Computed values

crystal	symmetry	theory	remark	enthalpy of formation [eV/atom]
Ni2Co4Al3	No. 164	DFT-HSE06	-	-0.3
W2VS5Te	No. 156	PET-OMat-S (machine-learned potential)	doubtful: it includes the strain energy of another functional's geometry	-0.7
Ti3NO2	No. 164	WC	doubtful: it includes the strain energy of another functional's geometry	-2.3
LuPdAl	No. 62	DFT-PBEsol	-	-0.9
Sr2Hg3ZnGa4	No. 115	PET-OMat-S (machine-learned potential)	-	-0.3
NbZn2Sn	No. 123	PET-MAD-S 1.6 (machine-learned potential)	-	-0.1
Pd3Sn	No. 225	DFT-r2SCAN	-	-0.5
Li2Ba7Pb2P12O40	P-1	MS-PBEl	doubtful: it includes the strain energy of another functional's geometry	-2.5